Relaxed structures from a DFT study of the gas-phase silylation Hf(N(CH3)2)4 + Si2H6 → Hf(N(CH3)2)3(SiH3) + SiH3N(CH3)2

They can include metastable forms and fragments. Learned potentials proposed many of the starting structures.

The products' complex (8 C, 30 H, 1 Hf, 4 N and 2 Si atoms, singlet), relaxed in ωB97X-D3(BJ):
45
pbc="F F F"
Hf -0.116 -0.363 0.03
C 1.019 0.505 -2.82
H 1.969 0.507 -2.261
H 1.111 -0.253 -3.622
H 0.922 1.494 -3.312
N -0.095 0.223 -1.943
C -1.349 0.1 -2.662
H -1.659 1.057 -3.127
H -2.162 -0.206 -1.98
H -1.288 -0.655 -3.469
C -0.301 -3.235 1.007
H 0.364 -4.092 0.778
H -1.264 -3.646 1.367
H 0.151 -2.68 1.843
N -0.481 -2.376 -0.15
C -1.107 -3.096 -1.239
H -2.126 -3.443 -0.976
H -0.518 -3.992 -1.52
H -1.188 -2.463 -2.134
C 1.395 2.527 0.239
H 1.697 2.208 -0.767
H 1.5 3.626 0.304
H 2.072 2.059 0.967
N 0.009 2.099 0.51
C -0.362 2.457 1.892
H -1.413 2.201 2.079
H 0.264 1.899 2.603
H -0.221 3.537 2.077
C 1.663 -0.464 2.591
H 2.033 -1.425 3.004
H 2.329 0.335 2.982
H 0.66 -0.297 3.024
N 1.597 -0.486 1.151
C 2.821 -0.909 0.513
H 3.167 -1.895 0.885
H 3.653 -0.188 0.659
H 2.671 -1.016 -0.576
Si -1.115 2.804 -0.667
H -0.445 2.98 -1.973
H -1.483 4.155 -0.152
H -2.343 1.99 -0.76
Si -2.576 -0.331 1.221
H -3.585 -0.879 0.251
H -3.242 0.91 1.751
H -2.63 -1.284 2.381
